- amorphous 22.7La2O3–39.3TiO2–38ZrO2 (mol%): r2SCAN with HSE06's shift (remark: a learned potential made the glass) theoretical Tauc gap 4.653 eV, refractive index at 633 nm 2.137